DFT results

[RPBE//rev-vdW-DF2] Ru(CO)5 adsorbed on the Ru(0001) surface precovered with 7.5 × 10^14 H atoms/cm², 1.59 nm² cell (remark: the same calculation in rev-vdW-DF2 missed its lab check on clean surfaces; a ligand is bound by another atom than usual; it may split as it lands): adsorption energy E_ads (negative = bound) = -1.88 eV